At the HSE06 level, a Nb_Al⁰ center in monoclinic AlNbO4 in P2/c (48-atom cell) shows a calculated largest E_g near the Fermi energy of 3.711 eV, a calculated occupied-unoccupied gap of 0.947 eV, a total magnetization of the cell of 2 μ_B and a maximum local spin moment of 0.703 μ_B.
At the PBEsol level, orthorhombic Y2Ga6As3N5 in Amm2 shows a formation energy per atom of -0.5 eV/atom.
According to r2SCAN, a Ga_Al center in trigonal HfTi3Al2 in P-3m1 (1 in 12) has an energy of substitution of -0.3 eV.
At the HSE06 level, an O_i⁰ center in triclinic LuAlNb2O8 in P1 (36-atom cell) shows a calculated largest E_g near the Fermi energy of 4.590 eV and a calculated occupied-unoccupied gap of 4.590 eV.
At the r2SCAN+D3(BJ)+SOC level, a Vac_Mg⁰ center in tetragonal Mg2AuIn in P4/mmm (32-atom cell, from the pure elements) (remark: doubtful: it includes the strain energy of another functional's geometry) shows a defect formation enthalpy ΔH_f of 1.4 eV.
At the MACE-MPA-0 (machine-learned potential) level, the (100) surface of Pd3Cu7 in C2/m (6.4 Å film) shows a surface energy per unit area of 1.5 J/m2.
At the r2SCAN level, Ba2AlInSn2H2 in Pm shows a volume per atom of 26 Å³ per atom.
At the r2SCAN level, a Si_Al center in Ti2AlN MAX phase (12.5% Si) shows a unit-cell parameter a of 2.974 Å, a lattice parameter c of 13.52 Å, a ⟨d⟩ from the doped site to its 12 NNs of 2.868 Å and a ΔV_atom/V_atom of -0.901 %.
At the HSE06 level, tetragonal HfTa2Al2 (101) in P4/mbm (10.8 Å film) (remark: doubtful: it includes the strain energy of another functional's geometry) shows a surface energy per unit area of 2.5 J/m2.
At the PET-MAD-S 1.6 (machine-learned potential) level, a Sr_Ba center (next to 8 As and 6 Pd) in orthorhombic Ba2Pd3As3 in Immm (1 in 8) shows an energy of substitution of 0.0 eV.
At the r2SCANh level, triclinic SiO2 in P1 shows a calculated largest E_g near the Fermi energy of 7.299 eV and a calculated occupied-unoccupied gap of 7.299 eV. Experiment gives SiO2 (quartz, P3121) a band gap of 9.0 eV (approximate).
According to r2SCAN, trigonal SrInGeH in P3m1 has a calculated band gap of 0.8 eV.
According to r2SCAN+D3(BJ)-ATM, trigonal CsNaCd2Sb2 in P-3m1 has a formation energy per atom of -0.5 eV/atom.
According to r2SCAN, Zr2V3Al in R-3m has a unit-cell parameter a of 5.085 Å and a lattice parameter c of 13.57 Å.
According to r2SCAN, Cd substituting for Si in Y5Si3 in P63/mcm (8.33% Cd) has a unit-cell parameter a of 8.487 Å, a lattice parameter c of 6.434 Å, a ⟨d⟩ from the doped site to its 11 NNs of 3.261 Å and a ΔV_atom/V_atom of 1.399 %.
According to OFR2, tetragonal Nb3In (110) in P4/mmm (12.0 Å film) has a calculated band gap of 0.0 eV. Experiment gives bulk Nb3In (Pm-3n) a band gap of 0 eV (a metal, no gap).